First-principles data

At the harmonic transition-state theory on r2SCAN+rVV10//rev-vdW-DF2 level, the reaction Ru(dmbd)(CO)3* → Ru(dmbd)(CO)2* + CO* on Ru(0001) precovered with 1.3 dmbd per nm² (1.59 nm² cell, dmbd: 2,3-dimethylbutadiene) (remark: the same calculation in rev-vdW-DF2 missed its lab check on clean surfaces' barriers; may be too fast, as any rise to the separated fragments isn't counted) shows a log10 of the reaction probability per collision from the gas (300 °C, if the layer doesn't block it) of 0.0.
According to r2SCAN+rVV10, perovskite-phase SrTiO₃ with Ba occupying 1 of the Sr sites in 4 formula units (epitaxial (110) film, misfit strain +2%, Pm symmetry, a ≤ b in pseudocubic notation) (remark: not checked against measurements; for one orientation of the dopants; the cell is polar, so this may be a frozen ferroelectric's response; omits the quantum motion that keeps real SrTiO3 non-polar; includes local shifts around the defects) has an ionic polarization from formal charges of 24.1 μC/cm².
According to r2SCAN+rVV10, the reaction Mo(MeCp)(CO)2(NO) → Mo(MeCp)(CO)2(NO)* (between the inhibitors; Mo(MeCp)(CO)2(NO) = dicarbonyl(methylcyclopentadienyl)(nitrosyl)molybdenum) at a full inhibitor layer of bis(dimethylamino)dimethylsilane (bound by SiMe2(NMe2)2 → SiC4H12N* + C2H6N*; 1.1 per nm²) on clean TiN(100) (1.78 nm² supercell) (remark: not checked against measurements; its electronic state is in doubt; the top may be a constrained point on the way into the layer) has a transition-state energy (relative to the separated reactants) of -0.46 eV and an activation barrier (from the adsorbed state) of 1.03 eV.
According to r2SCAN+rVV10, a gain peak (mostly the O-H stretch of weakly hydrogen-bonded OH bonded to two Zr) in the infrared difference spectrum (after less before, reacting groups only, field normal to the surface, 20 cm-1 line width) of the step O-H* + MoO2Cl2 → O-MoO2Cl* + HCl on hydroxylated monoclinic ZrO2(-111), with 4.5 bridging OH per nm² (1.3 nm² cell) (remark: such values missed their lab check in r2SCAN+rVV10; the product may have lower forms) has a harmonic wavenumber of 3682 cm-1.
According to HSE06 on r2SCAN geometries, a Ga atom (neighbours O at 1.82, 1.86, 1.87 and 1.87 Å; nearest metal Ga at 2.85 Å; 4.71 Å from the defect) at an O vacancy (charge +1; the missing O was bonded to 1 In, 1 Ga and 1 Zn; nearest metals Zn at 1.9 Å, In at 2.1 Å, Ga at 2.1 Å, Ga at 3.1 Å and Zn at 3.7 Å) in amorphous InGaZnO₄ with a low mass density of 4.75 g cm⁻³ (remark: not checked against measurements; a learned potential made the glass; this method's Ga and In couplings were 30 to 70% too small in two measured radicals; the isotropic part lacks core polarization; this form is never the stable one in HSE06) has an isotropic ⁶⁹Ga hyperfine coupling of 40.7 MHz, a principal ⁶⁹Ga hyperfine value (smallest in size) of 37.3 MHz, a principal ⁶⁹Ga hyperfine value (middle in size) of 37.6 MHz and a principal ⁶⁹Ga hyperfine value (largest in size) of 47.2 MHz.
At the ωB97X-D3(BJ) level, gaseous Ga(allyl)Me⁻ (singlet, anion of: (allyl)(methyl)gallium) shows a Hirshfeld charge on the Ga atom of -0.13 e, a Hirshfeld charge on the allyl ligand of -0.50 e and a Hirshfeld charge on the methyl ligand of -0.37 e.
According to HSE06, Ge on Si's site next to a vacancy of Si in diamond cubic Si [Fd-3m] (charge -1, spin 3/2, about C3v symmetry, nucleus: Si with 4 Si at 2.36 to 2.37 Å, 2.37 Å from the atom with the most spin, mean of 3 alike) (remark: the ground state is unsure; rough, as it's sensitive to the k-mesh; the isotropic part lacks core polarization) has a principal ²⁹Si hyperfine value (smallest in size) of -3.37 MHz, a principal ²⁹Si hyperfine value (middle in size) of -3.93 MHz and a principal ²⁹Si hyperfine value (largest in size) of -7.92 MHz.
At the optB88-vdW//rev-vdW-DF2 level, the reaction CH3NCH2* → CH3NCH* + H* on Al/Rh-terminated RhAl(110) (remark: the same calculation in rev-vdW-DF2 missed its lab check) shows an activation barrier from the adsorbed reactant of 0.36 eV and an energy of the transition state relative to the gas-phase reactant of -0.96 eV.
According to r2SCAN+rVV10, wurtzite AlN co-doped with Zn (16.7% of cation sites) and Si (16.7% of cation sites) ((0001) film, +2% epitaxial strain, one Al₃₂Zn₈Si₈N₄₈ SQS supercell, single-domain state) (remark: this method missed its lab check) has a piezoelectric constant d33,f of a clamped film (along its normal) of 4.60 pm/V.
According to HISS, N on O's site in amorphous In-Zn oxide (In:Zn = 1:2) (at an O site originally bonded to Zn at 1.92 Å, Zn at 1.99 Å, Zn at 2.06 Å, In at 2.28 Å, Fermi level at the conduction band minimum, against ½N2 and ½O2) (remark: a learned potential made the glass; not checked against measurements, and a related check on crystals missed; a single hole may be bound too weakly; one site in one model) has a formation energy (charge 0) of 4.48 eV.
At the harmonic transition-state theory on r2SCAN+rVV10//rev-vdW-DF2 level, the reaction Pt(cyclo[CCHCHCHCH])* → Pt* + cyclo[CCHCHCHCH]* on Si-terminated PtSi(011) (axes b < a < c) (remark: the same calculation in rev-vdW-DF2 missed its lab check on barriers; the saddle has no imaginary mode on a rigid slab) shows a log10 of the forward rate constant in s⁻¹ (200 °C) of 3.1, a log10 of the forward rate constant in s⁻¹ (300 °C) of 4.9, a log10 of the forward rate constant in s⁻¹ (400 °C) of 6.1 and a log10 of the backward rate constant in s⁻¹ (300 °C, per site at unit coverages) of 9.9.
At the r2SCAN-D4//ωB97X-D3(BJ) level, the ionizing electron–IrBr(CO) collision in the gas phase that yields the IrBr cation, a neutral CO fragment and 2 free electrons (remark: not checked against measurements) shows a thermochemical threshold energy at 0 K of 11.68 eV.
At the PBEsol level, TiO₂ in the rutile structure with Ti partially replaced by La and Ta (1 and 1, respectively, in 8 formula units) (most stable ordering identified (P1), optimized at zero stress, undistorted rutile axes labeled so that a ≤ b) (remark: not checked against measurements; the rutile cell is partly reconstructed) shows a lattice constant a of 4.967 Å, a lattice constant b of 4.983 Å, a lattice constant c of 3.045 Å, a volume per formula unit of 37.17 Å³ and a largest deviation of a cell angle from 90° of 9.3 degrees.
According to ωB97M-V//ωB97X-D3(BJ), gaseous HfF(OH)2 (name: fluorodihydroxohafnium) has a Hf 5d share of the orbital emptied by vertical ionization of 51 %, a Hf 6s share of the orbital emptied by vertical ionization of 43 %, a share of the orbital emptied by vertical ionization that lies outside the free atoms' occupied shells of 5 % and a root-mean-square radius of the orbital emptied by vertical ionization of 1.7 Å.
At the LDA on r2SCAN+rVV10 geometries level, a free-standing (010) film of 8 cation layers cut from polar orthorhombic (Pmn21) HfO2 (indexed on a 3.4 × 5.1 × 3.8 Å cell, bare) (remark: not checked against measurements) shows an energy of the crystal that it was cut from relative to the bulk monoclinic (P21/c) phase of 101.0 meV per cation.
According to rev-vdW-DF2, the reaction MoCp2* + O* → Mo(Cp)* + cyclo[CH(O)CHCHCHCH]* on Mo(111) (remark: this method missed its lab check; only an estimate, as no saddle converged) has an activation barrier from the separately adsorbed reactants of 2.14 eV.
According to r2SCAN+rVV10, adsorbed SiF₄ on β-Si₃N₄(0001) terminated with 6.0 F plus 6.0 NH per nm² (undissociated, 0.67 molecules/nm²) (remark: not checked against measurements) has an adsorption energy (negative if bound) of -0.36 eV.
At the r2SCAN+rVV10 level, WF₆ on alpha-cristobalite SiO₂(101) bearing 4.9 surface Si-CH₃ groups per nm² (coverage 0.61 per nm², reacted: split into WCH3F5 (with CH3 from the surface, unbound) and F (on Si), 1 W-F bond opened) (remark: not checked against measurements; other products may be lower) shows a reactive adsorption energy from the gas (negative if exothermic) of -0.37 eV.
According to r²SCAN, the (110) stacking fault in WSi₂ [No. 139] (1/4[11̄1] shift, compressed by 3% perpendicular to the fault, work against the constant load included) (remark: this method missed its lab check) has a fault energy of 399 mJ/m².
At the r2SCAN + T-matrix and Boltzmann transport level, a vacant As lattice site in cubic GaAs (q = +3, defect density 1×10²⁰ cm⁻³, without phonon-carrier scattering) (remark: this method missed its lab check on dopants that give free carriers; the defect's scattering is probably a little low; a lower structure may have been missed; this charge state may not be the stable one) shows a lattice thermal conductivity at 200 K of 20.4 W/(m K), a lattice thermal conductivity at 400 K of 13.1 W/(m K) and a lattice thermal conductivity at 600 K of 9.89 W/(m K).
According to HSE06-D3(BJ)//r2SCAN+rVV10, the reaction Al* + 3 F* + SiH4(g) → Al vacancy + AlHF2(g) + SiH3F(g) at a top Al atom (originally bonded to 2 O and 2 F) on amorphous Al₂O₃ with 7.2 F/nm² (1.11 nm² surface cell) (remark: r2SCAN+rVV10 missed its lab check on which materials etch; one patch of a glass that a learned potential made; the surface is metastable, as it has a lower form) has an overall reaction energy per atom removed of 3.66 eV.
At the r2SCAN with semicore states level, an O atom (bonded to 3 In at 2.02 to 2.09 Å) in non-crystalline In-Ga oxide of metal composition In:Ga = 3:1 (undefected host, quenched structure no. 1) (remark: such values missed their lab check; a learned potential made the glass) shows a quadrupole coupling C_Q of ¹⁷O of 4.48 MHz.
According to HSE06, a C dangling bond (backed by three Si, a C adatom over a second-layer C) with added H near the interface of SiO2 on the polar faces of 4H-SiC (0.4 Å into the amorphous SiO2 from interface 1, the Si face, (0001), of 4H-SiC against SiO2) (remark: one site in one model; one charge is only metastable; a lower structure may be missing; this method missed its lab check) has a transition level above valence band of 4H-SiC (+1/0) of -0.14 eV.
At the r²SCAN level, an O atom (neighbours Ga at 1.86 Å (which has 3 O), Ga at 1.92 Å (4 O), In at 2.19 Å (5 O); H at 2.24 Å; 1.88 Å from the defect) at an O vacancy holding one H (charge 0; as H on metal; the missing O was bonded to 3 Ga; nearest metals Ga at 1.9 Å, Ga at 1.9 Å, Ga at 2.5 Å, Ga at 3.3 Å and Ga at 3.3 Å) in amorphous phase of In-Ga-Zn-O with 1:3:2 cation stoichiometry (remark: a learned potential made the glass; this form is never the stable one in HSE06) shows a net s spin on the atom (in its PAW sphere) of 0.008 electrons and a net p spin on the atom (in its PAW sphere) of 0.057 electrons.